At the transition-state theory on HSE06-D3(BJ)//r2SCAN+rVV10 with a ωB97M-V cluster correction level, the reaction SiH3CH3(g) → SiH2CH3* + H* (dissociative adsorption) at the two atoms of one dimer (bare Si and bare Si) on otherwise Cl-covered Si(001)-2×1 (2.36 nm² cell) (remark: r2SCAN+rVV10 missed its lab check on barriers) shows a log10 of the rate constant of crossing the barrier in s⁻¹ (from the adsorbed state, 800 °C) of 10.7 and a log10 of the rate constant of crossing the barrier in s⁻¹ (from the adsorbed state, 1000 °C) of 11.0.